Task: estimate the DFT-LDA result for indium substituting for silicon (InSi) in Ge1 Si1 W1 (I4mm) (1/9 substitution) (remark: doubtful: it includes the strain energy of another functional's geometry).
Answer: substitution energy E_sub 1.8 eV

Q: What does optB88-vdW give for N substituting for C in TiC (P63/mmc) (1 in 16) (remark: doubtful: it includes the strain energy of another functional's geometry)?
A: The substitution energy E_sub is -2.8 eV.

Q: What does r²SCAN give for cobalt substituting for nickel (CoNi) in CuAl2-type Ta2Ni (1/8 substitution)?
A: The substitution energy E_sub is 0.2 eV.

Task: estimate the MACE-MPA-0 (machine-learned potential) result for zinc substituting for platinum (ZnPt) in Pt1 Rh1 W6 (P4/mmm) (1/4 substitution).
Answer: substitution energy E_sub 1.2 eV

Q: What does r²SCAN give for tin substituting for indium (SnIn) in magnesium thioindate (I41/amd) (1/8 substitution) (remark: doubtful: it includes the strain energy of another functional's geometry)?
A: The substitution energy E_sub is 1.3 eV.

Q: What does PBE+D3 give for N substituting for C (next to 3 Si) in GeSiC2 (P3m1) (1 in 18) (remark: doubtful: it includes the strain energy of another functional's geometry)?
A: The substitution energy E_sub is 0.1 eV.

Task: estimate the GGA-PBEsol result for lithium substituting for copper (LiCu) in Al6 Cu1 Ir1 Mo1 (Cm) (1/4 substitution) (remark: doubtful: it includes the strain energy of another functional's geometry).
Answer: substitution energy E_sub 1.2 eV

Q: What does r²SCAN give for Hg substituting for In in YScInN3 (P3m1) (1 in 4)?
A: The substitution energy E_sub is 3.5 eV.

Task: estimate the PBEsol+D3(BJ) result for indium substituting for tin (InSn) (site 2 of 2) in Ge1 O8 Si1 Sn2 (Pmmm) (1/8 substitution) (remark: doubtful: it includes the strain energy of another functional's geometry).
Answer: substitution energy E_sub 1.7 eV

Q: What does GGA-PBE give for hafnium substituting for yttrium (HfY) in Ag1 F4 Y1 (R-3m) (1/4 substitution) (remark: doubtful)?
A: The substitution energy E_sub is 2.6 eV.

Task: estimate the PBE+rVV10L result for Sb substituting for Sn in HfSnSe4 (P-3m1) (1 in 4) (remark: doubtful: it includes the strain energy of another functional's geometry).
Answer: substitution energy E_sub 0.8 eV

Q: What does GGA-PBE give for Cl substituting for O (site 1 of 3) in TiV3O8 (Cmmm) (1 in 16)?
A: The substitution energy E_sub is 2.3 eV.

Task: estimate the LAK result for germanium substituting for aluminum (GeAl) in 211 MAX phase Nb2AlC (1/8 substitution) (remark: doubtful: it includes the strain energy of another functional's geometry).
Answer: substitution energy E_sub 0.4 eV

Task: estimate the r²SCAN result for sulfur substituting for germanium (SGe) in Ge1 Si1 (Imm2) (1/16 substitution) (remark: doubtful: it includes the strain energy of another functional's geometry).
Answer: substitution energy E_sub 0.8 eV

Q: What does r²SCAN+rVV10 give for silicon substituting for gallium (SiGa) (site 2 of 2) in Al1 As4 Ga3 (P-4m2) (+1% biaxial strain in the (001) plane, 1/12 doping) (remark: doubtful: it includes the strain energy of another functional's geometry)?
A: The substitution energy E_sub is 1.6 eV.

Task: estimate the GGA-PBE result for sulfur substituting for antimony (SSb) (next to 3 Ga and 1 In) in Ga2 In1 Sb3 (P3m1) (1/12 substitution).
Answer: substitution energy E_sub 0.0 eV